[Si(H2SiO4)(OH)3]- in aqueous media, tetrahedral, singlet, ligand bound by 1 O, protonated at O ×2; ligand, in any protonation state: silicate
functional: B3LYP-D4/C-PCM with no outer waters
interatomic distance from Si to the ligand's O donor atom: 1.632 Å
shortest silicon–hydroxide bond length: 1.635 Å
longest Si–OH bond length: 1.641 Å